Simulation summary

[MS0] tetragonal Ti-Mg compound Ti2Mg in I4/mmm, no. 139: energy of formation = 0.04 eV/atom
[DFT-r2SCAN] tetragonal ordered GeAs0.25P0.75 in I4mm, no. 107, at a pressure of 9 GPa (remark: without LO-TO splitting): top optical phonon = 361 cm-1
[DFT-PBEsol] K2NaBi in F-43m: lowest optical phonon at the zone centre (negative if imaginary) = 66.28 cm⁻¹, mean lattice thermal conductivity at 300 K = 0.512 W/(m K), mean lattice thermal conductivity at 300 K with a single isotope of each element = 0.512 W/(m K)
[PET-OMAD-S (machine-learned potential)] cubic Ta-In compound Ta3In in Pm-3n, no. 223 (remark: without LO-TO splitting): top optical phonon = 211 cm-1
[rigid-ion Morse (force field)] rhombohedral ordered Mg1.5Zn0.5SiO4 in R-3m, no. 166: shear modulus (Hill average) = 100.5 GPa, Young's modulus (Hill average) = 255.4 GPa, elastic constant C11 = 323.4 GPa, elastic constant C12 = 121.6 GPa, elastic constant C13 = 110.6 GPa, elastic constant C33 = 337.5 GPa
[OFR2] TiCu2Ga in P4/mmm: calculated band gap = 0.00 eV
[HSE06+D3(BJ)] rhombohedral titanium fluoride TiF in R-3m, no. 166, (0001) in-plane biaxial strain of +2%: calculated band gap = 0.00 eV
[DFT-HSE06] rhombohedral AuAg3TeSe in R3, no. 146, (0001) in-plane biaxial strain of +1.6%: strain normal to the (0001) plane = -0.526 %